## a-InGaZnO4 (low density, 5.53 g/cc), O atom (bonded to 1 Ga and 3 Zn at 1.84 to 2.14 Å), quenched sample no. 4, free of defects
r2SCAN with semicore states results
remark: such values missed their lab check; a learned potential made the glass
NQCC C_Q for ¹⁷O: -4.17 MHz